Within DFT (r2SCAN), Bi2O2Se (I4/mmm) (+1.2% shear strain between [100] and [001]) is found to have an energy relative to the unstrained structure of 0.076 meV per atom and a shear stress of 0.109 GPa. Within PBEsol+DMFT, Fe2Al3 (P-3m1) (remark: not the ground state) is found to have a max. long-lived d moment (PM state) of 0.975 Bohr magnetons, a highest instantaneous on-site magnetic moment of the d electrons of 1.917 Bohr magnetons and a QP mass enhancement of 2.238.